We ran DD-PBE0 on HSE06 geometries on a H–Zr defect pair (H_{i}–Zr_{La}) in hexagonal lanthana [P-3m1] (charge +1, spin 1/2, about C1 symmetry, nucleus: La with 7 O at 2.33 to 2.94 Å and 1 H at 2.71 Å, 2.71 Å from the atom with the most spin) (remark: this charge is never the stable one) and found that its integrated spin magnetization in the atom's Voronoi volume is 0.032 electrons. When a F–C defect pair (F_{C}–C_{Si}) in 4H-silicon carbide [P6_3mc] (4H polytype, charge +2, spin 1/2, on the hexagonal site of Si and the quasi-cubic site of C, about Cs symmetry, nucleus: Si with 4 C at 1.88 to 1.93 Å, 3.03 Å from the atom with the most spin, mean of 2 alike) is calculated with PBEsol on HSE06 geometries, the integrated spin magnetization in the atom's Voronoi volume is 0.018 electrons. When a H interstitial in alpha-germanium (at the measured lattice, charge 0, spin 1/2, about D3d symmetry, nucleus: Ge with 4 Ge at 2.43 to 2.45 Å, 5.92 Å from the atom with the most spin, mean of 6 alike) is calculated with r2SCAN on HSE06 geometries (remark: this charge is never the stable one; probably depends on the cell's size), the integrated spin magnetization in the atom's Voronoi volume is 0.012 electrons. When a S–C defect pair (S_{O}–C_{O}) in beta-gallium(III) oxide (charge +1, spin 1/2, on the O site with 3 Ga at a mean 1.91 Å and the O site with 3 Ga at a mean 1.91 Å, about C1 symmetry, nucleus: C with 1 S at 1.75 Å and 2 Ga at 1.94 to 2.02 Å, part of the defect and with the most spin) is calculated with r2SCAN on HSE06 geometries (remark: this charge is never the stable one), the integrated spin magnetization in the atom's Voronoi volume is 0.650 electrons. When N on O's site next to Sc on Hf's site in HfO2 [Pca21] (charge +3, spin 1/2, on the O site with 3 Hf at a mean 2.10 Å, about C1 symmetry, nucleus: Hf with 7 O at 2.08 to 2.30 Å, 3.05 Å from the atom with the most spin) is calculated with PBEsol on HSE06 geometries (remark: the electron may be partly the host's own), the integrated spin magnetization in the atom's Voronoi volume is 0.012 electrons. When a vacancy–S defect pair (V_{N}–S_{N}) in wurtzite aluminum nitride [P6_3mc] (charge -1, spin 1/2, about C1 symmetry, nucleus: S with 4 Al at 2.21 to 2.33 Å, part of the defect, 3.46 Å from the atom with the most spin) is calculated with r2SCAN on HSE06 geometries, the integrated spin magnetization in the atom's Voronoi volume is 0.015 electrons. We ran DD-PBE0 on HSE06 geometries on a vacancy–Si defect pair (V_{N}–Si_{B}) in h-boron nitride [P6_3/mmc] (at the measured lattice, charge -1, spin 1/2, about C2 symmetry, nucleus: Si with 2 N at 1.85 to 1.86 Å and 2 B at 1.96 to 1.97 Å, part of the defect and with the most spin) and found that its integrated spin magnetization in the atom's Voronoi volume is 0.379 electrons. When Fe on In's site in zinc-blende InP [F-43m] (charge -1, spin 2, about D2d symmetry, nucleus: P with 4 In at 2.56 to 2.57 Å, 6.42 Å from the atom with the most spin, mean of 4 alike) is calculated with HSE06, the integrated spin magnetization in the atom's Voronoi volume is 0.007 electrons, the s-orbital spin population in the atom's PAW sphere is 0.001 electrons and the PAW-sphere p spin population of the atom is 0.004 electrons. When a Li–N defect pair (Li_{i}–N_{O}) in α-quartz silicon dioxide (charge -1, spin 1/2, about C1 symmetry, nucleus: Si with 4 O at 1.60 to 1.62 Å, 3.14 Å from the atom with the most spin) is calculated with HSE06 (remark: this charge is never the stable one), the integrated spin magnetization in the atom's Voronoi volume is 0.007 electrons, the s-orbital spin population in the atom's PAW sphere is 0.003 electrons, the PAW-sphere p spin population of the atom is 0.003 electrons and the d contribution to the site's PAW-sphere spin magnetisation is 0.001 electrons. We ran HSE06 on a H–Y defect pair (H_{i}–Y_{Zr}) in HZO (HfZrO4) [Pc] (polar orthorhombic phase, Hf and Zr in alternate (001) planes, charge +1, spin 1/2, about C1 symmetry, nucleus: Hf with 7 O at 2.09 to 2.26 Å, 2.1 Å from the atom with the most spin) (remark: a lower, rearranged state exists) and found that its integrated spin magnetization in the atom's Voronoi volume is -0.009 electrons, its PAW-sphere p spin population of the atom is -0.001 electrons and its d contribution to the site's PAW-sphere spin magnetisation is -0.009 electrons. When a vacancy–Si defect pair (V_{Ga}–Si_{Ga}) in zinc blende gallium(III) phosphide (charge 0, spin 1, about Cs symmetry, nucleus: Si with 4 P at 2.23 to 2.30 Å, part of the defect, 4.55 Å from the atom with the most spin) is calculated with HSE06, the integrated spin magnetization in the atom's Voronoi volume is -0.002 electrons, the s-orbital spin population in the atom's PAW sphere is -0.001 electrons, the PAW-sphere p spin population of the atom is -0.001 electrons and the d contribution to the site's PAW-sphere spin magnetisation is 0.001 electrons. We ran r2SCAN on HSE06 geometries on Ta on Sn's site next to a vacancy of Sn in rutile SnO2 [P42/mnm] (charge -2, spin 1/2, about C1 symmetry, nucleus: Sn with 6 O at 1.93 to 2.12 Å, 2.1 Å from the atom with the most spin) and found that its integrated spin magnetization in the atom's Voronoi volume is -0.006 electrons. When As on N's site next to F on N's site in wurtzite GaN [P63mc] (charge +1, spin 1/2, about C1 symmetry, nucleus: F with 3 Ga at 1.99 to 2.29 Å, part of the defect, 2.54 Å from the atom with the most spin) is calculated with PBEsol on HSE06 geometries (remark: this charge is never the stable one), the integrated spin magnetization in the atom's Voronoi volume is 0.097 electrons. When W on Si's site in diamond cubic Si [Fd-3m] (charge -1, spin 1/2, about D2d symmetry, nucleus: Si with 4 Si at 2.35 to 2.36 Å, 3.87 Å from the atom with the most spin, mean of 4 alike) is calculated with HSE06, the integrated spin magnetization in the atom's Voronoi volume is 0.017 electrons, the s-orbital spin population in the atom's PAW sphere is 0.005 electrons and the PAW-sphere p spin population of the atom is 0.006 electrons. When Ti on Hf's site next to a vacancy of Hf in HfSiO4 [I41/amd] (charge -1, spin 1/2, about C1 symmetry, nucleus: Si with 4 O at 1.63 Å, 3.41 Å from the atom with the most spin) is calculated with PBEsol on HSE06 geometries (remark: this charge is never the stable one), the integrated spin magnetization in the atom's Voronoi volume is 0.000 electrons. We ran r2SCAN on HSE06 geometries on Ge on C's site next to interstitial C in C [Fd-3m] (charge -1, spin 1/2, about Cs symmetry, nucleus: C with 4 C at 1.44 to 1.60 Å, 2.26 Å from the atom with the most spin, mean of 2 alike) and found that its integrated spin magnetization in the atom's Voronoi volume is 0.029 electrons. We ran PBEsol on HSE06 geometries on vanadium (V, which isn't a vacancy) on Ti's site in anatase TiO2 [I41/amd] (charge 0, spin 1/2, about Cs symmetry, nucleus: Ti with 6 O at 1.90 to 1.99 Å, 3.77 Å from the atom with the most spin, mean of 2 alike) and found that its integrated spin magnetization in the atom's Voronoi volume is 0.019 electrons. When a substitutional Ni impurity at the Si site in zinc blende SiGe (an ordered alloy, charge -2, spin 1, about C3v symmetry, nucleus: Si with 4 Ge at 2.37 to 2.41 Å, 3.84 Å from the atom with the most spin, mean of 3 alike) is calculated with DD-PBE0 on HSE06 geometries, the integrated spin magnetization in the atom's Voronoi volume is 0.018 electrons. We ran PBEsol on HSE06 geometries on a substitutional Ag impurity at the Si site in β-silicon nitride (charge +1, spin 2, about Cs symmetry, nucleus: Ag with 4 N at 2.02 to 2.05 Å, part of the defect, 2.03 Å from the atom with the most spin) (remark: the ground state is unsure) and found that its integrated spin magnetization in the atom's Voronoi volume is 0.655 electrons. When N on As's site next to Si on Ga's site in zinc-blende GaAs [F-43m] (charge 0, spin 1/2, about Cs symmetry, nucleus: Ga with 1 N at 2.14 Å and 3 As at 2.49 to 2.52 Å, 3.3 Å from the atom with the most spin) is calculated with DD-PBE0 on HSE06 geometries (remark: this charge is never the stable one; probably depends on the cell's size), the integrated spin magnetization in the atom's Voronoi volume is 0.032 electrons. When a substitutional Ir impurity at the Zn site in wurtzite zinc(II) oxide [P6_3mc] (charge 0, spin 3/2, about C3v symmetry, nucleus: Ir with 4 O at 2.13 to 2.15 Å, part of the defect and with the most spin) is calculated with PBEsol on HSE06 geometries, the integrated spin magnetization in the atom's Voronoi volume is 2.060 electrons. We ran r2SCAN on HSE06 geometries on Ta on Zr's site next to interstitial O in monoclinic ZrO2 [P21/c] (charge 0, spin 1/2, about C1 symmetry, nucleus: Ta with 7 O at 1.94 to 2.31 Å, part of the defect, 3.73 Å from the atom with the most spin) (remark: this charge is never the stable one) and found that its integrated spin magnetization in the atom's Voronoi volume is -0.001 electrons. When a N–Hf defect pair (N_{O}–Hf_{Y}) in C-type yttria (charge -1, spin 1/2, on the Y site with 6 O at a mean 2.28 Å, about C1 symmetry, nucleus: Y with 6 O at 2.24 to 2.38 Å, 3.81 Å from the atom with the most spin) is calculated with DD-PBE0 on HSE06 geometries, the integrated spin magnetization in the atom's Voronoi volume is 0.129 electrons. We ran DD-PBE0 on HSE06 geometries on a substitutional Mn impurity at the Si site in sinoite (disilicon dinitride oxide) (charge 0, spin 3/2, about C1 symmetry, nucleus: Si with 1 O at 1.62 Å and 3 N at 1.70 to 1.73 Å, 3.02 Å from the atom with the most spin) and found that its integrated spin magnetization in the atom's Voronoi volume is 0.011 electrons.